low-density amorphous InGaZnO$_4$ (4.75 g/cm³), Zn atom (bonded to 3 O; to 4 O without the defect; 2.45 Å from the defect) at an O vacancy holding two H (charge +2; as one H on metal and a hydroxyl; the missing O was bonded to 1 Ga and 2 Zn; nearest metals Ga at 1.8 Å, Zn at 2.5 Å, Zn at 2.8 Å, In at 3.1 Å and Ga at 3.7 Å) by r2SCAN (remark: such values missed their lab check; a learned potential made the glass) → quadrupole coupling C_Q of ⁶⁷Zn 51.7 MHz, field-gradient asymmetry η 0.26